Calculated properties

Within r2SCAN, AuPbF₈ (P1, No. 1) (without spin polarization) is found to have a calculated least direct gap of 1.37 eV.
AlLi₃O₃ (P3̄1m, No. 162) was studied in HSE06, where its calculated least direct gap equals 6.35 eV.
SrNaP (P6̄2m, No. 189) was studied in PBE, where its calculated least direct gap equals 1.25 eV.
PdLi₄O₃ (Pmmm, No. 47) was studied in HSE06, where its calculated least direct gap equals 3.06 eV.
Pb2HfTiO6 (Cm) was studied in HSE06, where its calculated least direct gap equals 3.90 eV, its density equals 8.97 g/cm³ and its energy above competing phases equals 31 meV/atom.
KB₅O₇(OH)₂·H₂O (P2₁/c, No. 14) was studied in HSE06, where its calculated least direct gap equals 8.16 eV.
VBaN₂ (P4/nmm, No. 129) was studied in r2SCAN, where its calculated least direct gap equals 0.45 eV.
Li4CoFe3O8 (P-4m2) was studied in r2SCAN+U, where its calculated least direct gap equals 1.18 eV.
ThTl₆I₁₀ (C2/m, No. 12) was studied in HSE06, where its calculated least direct gap equals 2.96 eV.
AlLi₃S₃ (P1, No. 1) was studied in HSE06, where its calculated least direct gap equals 5.21 eV.
LaClF2 (Cmcm) was studied in r2SCAN, where its calculated least direct gap equals 5.14 eV.
Within r2SCAN+U, VHfF₆ (Fm3̄m, No. 225) is found to have a calculated least direct gap of 3.22 eV.
PaCuLiO₄ (Imma, No. 74) was studied in HSE06, where its calculated least direct gap equals 4.01 eV.
Ge3Te2Se (P3m1) was studied in PBE, where its calculated least direct gap equals 0.70 eV.
MgCs₂I₄ (P2₁/m, No. 11) was studied in HSE06, where its calculated least direct gap equals 4.63 eV.
Within HSE06, Cs₂SiCl₆ (Fm3̄m, No. 225) is found to have a calculated least direct gap of 4.61 eV.